Simulation summary

Q: What does HSE06 give for hexagonal Mn1 Se8 V3 (space group P6_3mc)?
A: The calculated electronic band gap is 0.00 eV.

Q: What does HSE06 give for monoclinic Cl1 Pa1 Rb1 Te2 (space group P2_1/m)?
A: The calculated electronic band gap is 2.25 eV.

Q: What does HSE06 give for trigonal F6 In1 Mn1 Tl1 (space group P-31c)?
A: The calculated electronic band gap is 4.27 eV.

Task: estimate the r²SCAN+rVV10 result for Rb3ZrS3 (space group C2/m).
Answer: calculated electronic band gap 0.52 eV